(010)-oriented IrNiSi2 surface in Pmc2_1, 11.9 Å film | PET-OMat-S (machine-learned potential) | surface energy σ: 2.56 J m⁻²
CuPd3 in Pm-3m | PBE | mixing energy relative to Pd and Cu in the Fm-3m structure: -73.15 meV/atom | Poisson's ratio (Voigt–Reuss–Hill average): 0.359 | polycrystalline longitudinal sound velocity: 4.571 km/s | vt (polycrystal): 2.146 km/s | ΘD (elastic): 294.6 K
(110)-oriented zincblende SiC surface, 7.7 Å film, hydrogen-capped | HSE06@PBE | calculated minimum direct band gap: 3.150 eV; vs measured: bulk SiC (3C, F-43m): smallest direct gap 6.0 eV (298 K)
CsCl-type RuSi | SCAN (remark: doubtful: it includes the strain energy of another functional's geometry) | heat of formation: -0.73 eV per atom; vs measured: RuSi (phase not stated): formation enthalpy -67 kJ/mol (298 K)
Sc2ZnPb in P4/mmm, (110) surface, 4.9 Å film | LDA (remark: doubtful: it includes the strain energy of another functional's geometry) | surface energy σ: 1.14 J m⁻²
BaSrTi2O6 in R3m, neutral Ti vacancy defect (Vac_Ti) (site 2 of 2), 30-atom cell | B3LYP (remark: doubtful: the moment doesn't fit the electron count, so bands are partly filled on this k-mesh) | calculated largest gap near EF: 1.389 eV | calculated HOMO-LUMO energy gap ΔEHL: 0.000 eV | total spin moment ms of the cell: 1 Bohr magnetons | maximum spin magnetic moment on a single atom: 0.898 Bohr magnetons; vs measured: Ba0.5Sr0.5TiO3 (alloy, Pm-3m): optical gap 3.2 eV (film, spin-coated at 8000 rpm on Si(100), annealed 850 C, reflectance Tauc plot)
ZnIn2S4, neutral Zn vacancy defect (Vac_Zn) in a sheet, 28-atom cell | PW91 (remark: doubtful: the moment doesn't fit the electron count, so bands are partly filled on this k-mesh) | total spin moment ms of the cell: 2.124 Bohr magnetons | maximum spin magnetic moment on a single atom: 0.650 Bohr magnetons
ZrSSe in P3m1, 2D sheet, 5 layers | HSE06@PBE | calculated Eg: 1.21 eV; vs measured: ZrSSe (P-3m1): band gap 1.46 eV (single crystal, n-type, approximate)